Computed values

1. ThSbTe2 in Cmcm: PBEsol crystal density 8.35 g/cm^3, total density of states (TDOS) at EF 0.27 per eV per atom
2. Cs4AuSb in Cmcm: r2SCAN crystal density 4.99 g/cm^3, ΔE vs. competing phases 41 meV atom⁻¹, cohesion energy 1.90 eV per atom